Simulation summary

- δ-TiN, (001) plane strained biaxially by -4.5%: revPBE computed energy band gap 0.0 eV; vs observed: unstrained TiN (rock-salt (B1), Fm-3m): band gap 0 eV (a metal, no gap)
- lithium niobate-type FeTiO3: PBEsol computed energy band gap 0.0 eV